Computed values

Compound & Functional & Remark & Radius of the largest interstitial hole, to the nearest nucleus [Å] \\
\hline
the (338)[1-10] symmetric tilt grain boundary in C11b MoSi2 & r2SCAN & - & 2.13 \\
Σ75 (7-51)[11-2] symmetric tilt grain boundary in fcc Cu & r2SCAN & - & 1.78 \\
the Σ37 (43-70)[0001] symmetric tilt grain boundary in hcp Ru & r2SCAN & may depend on the cell's size & 1.90 \\
the asymmetric 61.9° grain boundary (1 -5 5)/(-7 -1 1) (Σ17) in fcc Rh & r2SCAN & - & 2.18 \\